Ti2MoCo6Ni3 (R3m, rhombohedral), neutral antisite nickel on the cobalt sublattice (NiCo) (next to 6 Co, 1 Mo, 2 Ni and 3 Ti), 36-atom host supercell, chemical potentials taken from the elemental phases
functional: PBEsol
formation energy E_f: -0.18 eV